First-principles data

formula & system & functional & remark & result \\
\hline
bare, unpassivated (-111) surface of the monoclinic polymorph of HfO2 & I atom (bonded to Hf, and to 2 Hf of the surface) of intact adsorbed HfI4, coverage = 0.76/nm2 & PBEsol ΔSCF on r2SCAN+rVV10 geometries & not checked against measurements & core-level I 3d5/2 binding-energy shift (relative to I bonded to Hf in gaseous HfI4) -1.61 eV \\
bare CoSi2(111) slab whose topmost trilayer is Si–Co–Si & I atom (in HfI3; bonded to Hf, and to Si of the surface; one of 2 alike) of reacted HfI4 (split into HfI3 (on Co and Si) and I (on Co and Si)), coverage = 0.91/nm2 & r2SCAN ΔSCF on r2SCAN+rVV10 geometries & not checked against measurements; other products may be lower & core-level I 3d5/2 binding-energy shift (relative to I bonded to Hf in gaseous HfI4, after adding the adsorbate-free surface's work function) -1.79 eV; initial-state part of the I 3d5/2 shift (relative to I bonded to Hf in gaseous HfI4, after adding the adsorbate-free surface's work function) 0.63 eV; final-state (screening) part of the I 3d5/2 shift (relative to I bonded to Hf in gaseous HfI4, after adding the adsorbate-free surface's work function) -2.42 eV \\
Si0.5Ge0.5(100) passivated with OH on the Si end and H on the Ge end of every dimer, switching sides from one dimer to the next in the row & I atom (bonded to Si of the surface) of reacted SiH2I2 (split into H2ISi (on Ge) and I (on Si)), coverage = 0.82/nm2 & r2SCAN ΔSCF on r2SCAN+rVV10 geometries & not checked against measurements; one random arrangement of the alloy; other products may be lower & core-level I 3d5/2 binding-energy shift (relative to I bonded to Si in gaseous SiH2I2) -2.41 eV; initial-state part of the I 3d5/2 shift (relative to I bonded to Si in gaseous SiH2I2) -0.46 eV; final-state (screening) part of the I 3d5/2 shift (relative to I bonded to Si in gaseous SiH2I2) -1.95 eV \\
clean (101)-oriented anatase-type TiO2 surface & I atom (bonded to Ti of the surface) of reacted SiH2I2 (split into H2ISi (on O and Ti) and I (on Ti)), coverage = 0.86/nm2 & r2SCAN ΔSCF on r2SCAN+rVV10 geometries & not checked against measurements; other products may be lower & core-level I 3d5/2 binding-energy shift (relative to I bonded to Si in gaseous SiH2I2) -2.76 eV; initial-state part of the I 3d5/2 shift (relative to I bonded to Si in gaseous SiH2I2) -1.02 eV; final-state (screening) part of the I 3d5/2 shift (relative to I bonded to Si in gaseous SiH2I2) -1.74 eV \\
a-SiO2 with OH coverage of 4.1 nm⁻² & I atom (in a molecule with no bond to the surface; bonded to Si; one of 4 alike) of intact adsorbed SiI4, coverage = 0.69/nm2 & r2SCAN ΔSCF on r2SCAN+rVV10 geometries & not checked against measurements; one small patch, and a learned potential made the glass; the surface is metastable, as it has a lower form & core-level I 3d5/2 binding-energy shift (relative to I bonded to Si in gaseous SiI4) -0.66 eV; initial-state part of the I 3d5/2 shift (relative to I bonded to Si in gaseous SiI4) -0.05 eV; final-state (screening) part of the I 3d5/2 shift (relative to I bonded to Si in gaseous SiI4) -0.61 eV \\